Computed values

Si₃GeN₄O₂ (P1); RPBE (remark: doubtful: it includes the strain energy of another functional's geometry); Si₂N₂O–Ge₂N₂O mixing energy (Cmc21 endmembers as reference) 3.203 meV atom⁻¹